Compound & Space group & Case & Theory & Remark & Result \\
\hline
α-cristobalite SiO2(101) with 4.9 single silanols per nm² & - & Ga atom (in C2H7GaN; bonded to N and C, and to 2 O of the surface) of the adsorbed product of the step O-GaEt2* + NH3 → O-GaEt(NH2)* + C2H6 (earlier: GaEt3 binds at O-H and loses Et as C2H6), coverage 0.61 per nm² & HSE06 ΔSCF on r²SCAN+rVV10 geometries & its lab check passed, but had no case like this; its calibration, in a metal, may not carry over; the product may have lower forms & Ga 2p3/2 binding energy (referenced to the vacuum level of the adsorbate-free surface, calibrated to one measured line) 1123.60 eV \\
m-hafnia & - & C$_{\mathrm{O}}$-Lu$_{\mathrm{Hf}}$, charge 0, spin 1/2, on the O site with 3 Hf at a mean 2.08 Å, about C1 symmetry, nucleus: Hf with 6 O at 2.07 to 2.27 Å and 1 C at 2.22 Å, 2.22 Å from the atom with the most spin & hybrid DFT (HSE06) & - & atomic spin population (Voronoi partitioning) 0.014 electrons; N$_d$↑ − N$_d$↓ in the atom's PAW sphere 0.008 electrons \\
pristine (010) face of beta-Ga$_2$O$_3$ & - & band of the C-H stretch of CH3 bonded to Si (mixed with the antisymmetric C-H stretch of CH3 bonded to N; one mode per cell) at the reacting site after the step SiMe3(NMe2) → SiMe3* + NMe2*, 1.4 nm² supercell & r²SCAN+rVV10 & the product may have lower forms & avg. bond length (stretching bonds) 1.097 Å; bond-parallel Cartesian force constant k$_∥$ between the two bonded atoms 29.5 eV/Å²; relative weight of the specified vibration in the band 62 % \\
tetragonal ordered Ga$_{0.5}$Al$_{0.5}$Sb & P-4m2 & Li$_{\mathrm{i}}$ defect, alloy with an ordered atomic arrangement & r²SCAN+rVV10 with HSE06 band edges + a hydrogenic model with r²SCAN's band mass & a lower state may be missing; spin-orbit coupling matters here, and is left out & transition level ε(+1/0) measured from the VBM 1.08 eV; transition level ε(+1/0) measured down from the CBM 0.01 eV \\
cubic hafnium carbide & Fm-3m & [100] tensile deformation with full transverse and shear relaxation & DFT-PBEsol & past the first instability in r2SCAN & true axial stress σ$_t$ under 25% tensile strain 35.2 GPa \\
MoP & P-6m2 & free-standing 0.65 nm thick (11-20) film, 4 atomic layers, with 5.6 F atoms/nm² adsorbed in an ordered layer on the top face, 300 K, current along [1-100] & PBEsol + non-self-consistent spin-orbit coupling on rescaled r²SCAN geometries & not checked against measurements & ballistic Landauer conductance per unit width at μ − E$_F$ = -0.2 eV 2.39 G₀/nm; ballistic Landauer conductance per unit width at μ − E$_F$ = -0.1 eV 2.05 G₀/nm; ballistic Landauer conductance per unit width at μ − E$_F$ = +0.1 eV 0.984 G₀/nm; ballistic Landauer conductance per unit width at μ − E$_F$ = +0.2 eV 2.31 G₀/nm \\
single Cr atom inserted into an amorphous SiN:H network with 20 at.% H & - & q = +1 e, Fermi level in mid-gap, arithmetic mean over the global-minimum sites of the cells & DD-PBE0 on r²SCAN geometries & not checked against measurements; the glass is a bond-switching model; the guest binds to a flaw of the glass in some cells & solution energy relative to an isolated Cr atom -1.76 eV \\
a-In-Zn-O (cation ratio In:Zn = 1:1) & - & 13 O atoms (those within 4 Å of the defect) at an O vacancy (charge 0; the missing O was bonded to 1 In and 2 Zn; nearest metals Zn at 1.4 Å, Zn at 1.7 Å, In at 1.9 Å, Zn at 3.4 Å and Zn at 3.5 Å) & DFT (r2SCAN) & not checked against measurements; a learned potential made the glass & mean initial-state O 1s core-level shift (CLS) in binding energy vs. the same atoms without the defect 0.03 eV \\
amorphous mixed oxide of indium, gallium and zinc in the atomic proportions 2:1:1 & - & Ga atom (bonded to 4 O; 3.58 Å from the defect) at an O vacancy holding one H (charge -1; as H on metal; the missing O was bonded to 1 In, 1 Ga and 1 Zn; nearest metals Ga at 1.5 Å, In at 1.9 Å, Zn at 2.4 Å, Ga at 3.4 Å and Ga at 3.6 Å) & HSE06 on r²SCAN geometries & such values missed their lab check; a learned potential made the glass; it may ionize in a larger cell; metals trap two of the electrons, and in HSE06 such forms are almost never as stable as charge +1; the sign means little, as η is near 1 & quadrupole interaction constant C_Q of the ⁷¹Ga nucleus -9.2 MHz \\
polar Pca2₁ HfO$_2$ containing Lu on 6.25% of cation sites together with compensating O-site vacancies on 1.56% of O sites & - & (111)-oriented film at +2% epitaxial strain, biaxial, one Hf$_{30}$Lu$_2$O$_{63}$ special quasirandom structure, uniform switching through the Pbcm phase, oxygen ions passing through the cation planes & HSE06 on r²SCAN+rVV10 geometries & - & theoretical energy band gap (at the transition state) 4.9 eV \\
WF6 adsorbed on Si-terminated tetragonal WSi2(112) precovered with 6.4 Cl per nm² & - & 1.24 nm² cell & optB88-vdW//rev-vdW-DF2 & the same calculation in rev-vdW-DF2 missed its lab check on clean surfaces; the surface itself rearranges; the layer has a lower arrangement that the search missed; may include a further rebuilding of the surface; it binds differently on the clean surface & ΔΔE_ads vs. clean surface (positive = weaker binding) 0.70 eV \\
gaseous GaCl & - & name: gallium monochloride & G0W0@ωB97X-D3(BJ)//ωB97X-D3(BJ) & not checked against measurements & BE of occupied level 2 (levels counted from the highest, degeneracies grouped) 11.4 eV; BE of occupied level 3 (levels counted from the highest, degeneracies grouped) 14.2 eV; BE of occupied level 4 (levels counted from the highest, degeneracies grouped) 24.2 eV; BE of occupied level 5 (levels counted from the highest, degeneracies grouped) 26.7 eV; BE of occupied level 6 (levels counted from the highest, degeneracies grouped) 27.1 eV \\
cubic Sc2O3 & Ia-3 & Al on Sc's site next to a vacancy of Sc, charge 0, C1 symmetry, local vibrational mode: the highest of 2 found about its light atoms, mainly a stretch of O-O & RPBE at r²SCAN's lattice & its lab check passed, but had no case like this & harmonic vibrational wavenumber 1082 cm⁻¹ \\
GaN(0001), with three Cl for every four top Ga atoms & - & ligand transfer Cl* + Zn(C2H5)2 → C2H5* + ZnCl(C2H5), which hands C2H5 to a top Ga atom (originally bonded to 3 N and 2 Cl), 1.05 nm² cell & rev-vdW-DF2//r²SCAN+rVV10 & not checked against measurements; other bonds change too; the polar slab has an unscreened field & E$_{rxn}$, isolated reactants to isolated products -0.34 eV; product desorption energy 0.07 eV \\
β-silicon nitride & P6$_3$/m & Si$_{\mathrm{N}}$-Si$_{\mathrm{N}}$, S = 1/2 center of charge -1 and roughly C1 symmetry, on one N site coordinated by 3 Si at 1.73 Å on average and another by 3 Si at 1.73 Å on average & hybrid DFT (HSE06) & this charge is never the stable one & sum of N atomic spin populations 0.39 electrons; sum of Si atomic spin populations 0.61 electrons \\
BeO & P63mc & wurtzite structure, in shear on (0001) along [1-100], other stresses relaxed & DFT (r2SCAN) & - & ε$_⊥$ (normal to the slip plane) at shear strain γ = 1.4% 0.0 %; ε$_⊥$ (normal to the slip plane) at shear strain γ = 3.5% 0.1 %; ε$_⊥$ (normal to the slip plane) at shear strain γ = 7% 0.2 %; ε$_⊥$ (normal to the slip plane) at shear strain γ = 10.5% 0.5 %; ε$_⊥$ (normal to the slip plane) at shear strain γ = 14% 0.8 %; ε$_⊥$ (normal to the slip plane) at shear strain γ = 17.5% 1.1 % \\
a-In-Zn-O (cation ratio In:Zn = 2:1) & - & In atom (bonded to 4 O; 3.48 Å from the defect) at an O vacancy holding two H (charge +2; as one H on metal and a hydroxyl; the missing O was bonded to 4 In; nearest metals In at 1.9 Å, In at 2.4 Å, In at 2.5 Å, In at 2.9 Å and Zn at 3.5 Å) & DFT (r2SCAN) & not checked against measurements; a learned potential made the glass; without the cell's charged background, about 0.2 eV higher per unit of positive charge; with the core hole its sign may differ & In 1s binding energy shift without final-state effects, relative to the In average in the defect-free film 0.59 eV; defect-induced initial-state shift in the In 1s binding energy of the same atom 0.20 eV \\
a-Ga-Zn-O (cation ratio Ga:Zn = 1:2) & - & Zn atom (neighbours O at 1.93, 1.94 and 2.00 Å; H at 1.69 Å; nearest metal Ga at 2.90 Å; 1.69 Å from the defect) at interstitial H (charge -1; as H on metal; nearest metals Zn at 1.7 Å, Ga at 1.8 Å, Ga at 2.7 Å, Zn at 2.8 Å and Zn at 3.0 Å) & LAK on r²SCAN geometries & such values missed their lab check; a learned potential made the glass; usually not the lowest form at this charge; includes a lasting rearrangement of the glass & nuclear quadrupole coupling constant C_Q of ⁶⁷Zn 12.2 MHz; quadrupole asymmetry parameter η 0.80 \\
cubic molybdenum & Im-3m & random substitution of molybdenum by sulfur, concentration of 12.0 per 100 host sites & r²SCAN on PBEsol geometries & - & approximate Mo share of the projected DOS at the Fermi level 98 %; approximate S share of the projected DOS at the Fermi level 2 % \\
quartz-type germania & - & Si$_{\mathrm{Ge}}$ defect, charge 0, C2 symmetry, local vibrational mode: the 2nd highest of 10 & DFT (r2SCAN) & its lab check passed, but had no case like this; may lie within the host's longitudinal optical band & harmonic vibrational wavenumber 1019 cm⁻¹; harmonic frequency with the defect's ²⁸Si replaced by ³⁰Si 1012 cm⁻¹ \\
pristine GaAs(110) & - & etch step *GaF2 + HF(g) → *GaF2-F + H (on 1 As), where F is shared with Ga (HF splitting its H-F bond; once the site has reacted with 2 HF), 1.35 nm² supercell & RPBE//r²SCAN+rVV10 & not checked against measurements; a barrierless path may exist; the molecule first splits at other atoms & energy barrier measured from an intermediate state 0.58 eV; E$_{TS}$ (relative to separated reactants) -0.07 eV; reverse activation barrier measured from an intermediate state 0.57 eV \\
Al-terminated NiAl(100) surface with one Al atom at 2.9 Å depth replaced by In & - & - & BEEF-vdW on rescaled rev-vdW-DF2 geometries & the same calculation in rev-vdW-DF2 missed its lab check on pure metals & segregation energy relative to the equivalent site 5.7 Å below the surface (negative if this site is favored) -0.19 eV \\
alpha-germanium & - & Ga$_{\mathrm{Ge}}$-V$_{\mathrm{Ge}}$, at the measured lattice, charge 0, spin 1/2, about Cs symmetry, nucleus: Ge with 3 Ge at 2.48 to 2.53 Å, 3.58 Å from the atom with the most spin, mean of 2 alike & hybrid DFT (HSE06) & sensitive to the k-mesh & atomic spin population (Voronoi partitioning) 0.050 electrons; integrated s spin density inside the atomic PAW sphere 0.012 electrons; atomic p spin population ρ$_p$ (PAW sphere) 0.015 electrons; N$_d$↑ − N$_d$↓ in the atom's PAW sphere 0.002 electrons \\
gaseous Fe(C9H15O2)3 (C9H15O2 has SMILES CCCCC(C(C)=O)=C(C)[O-]) & - & from the crystal with space group P-1, 2 formula units per primitive cell, hypothetical packing copied from the Co analogue & rev-vdW-DF2 & - & dipole moment 2.10 D; average length of the Fe–O bonds 2.011 Å \\